First-principles data

Formula & Space group & Functional & Remark & Total magnetic moment per atom [μB/atom] \\
\hline
tungsten aluminum boride MAB phase & - & r2SCAN+rVV10 & - & 0.00 \\
rock-salt thorium monocarbide & Fm-3m & r²SCAN & - & 0.00 \\
Ba2CdCl2F4 & Ccce & r2SCAN+rVV10 & - & 0.00 \\
Tm2Ni4ZnIn & Pmm2 & GGA-PBEsol & 4f moments left out & 0.00 \\
TlMgGaS4 & I-4 & r2SCAN+rVV10 & - & 0.00 \\
C49 zirconium disilicide & - & r²SCAN & - & 0.00 \\
Pr3ZnPO4 & P-3m1 & r²SCAN & 4f moments left out & 0.00 \\
Pt2SnSb & P-6m2 & GGA-PBEsol & - & 0.00 \\
Sr3Sb2O3 & P63mc & r²SCAN & - & 0.00 \\
ScCu2 & I4/mmm & r²SCAN & - & 0.00 \\
Zr3Ga9H & Cm & r²SCAN & - & 0.00 \\
GdSBr & Pmmn & r2SCAN+rVV10 & - & 0.00 \\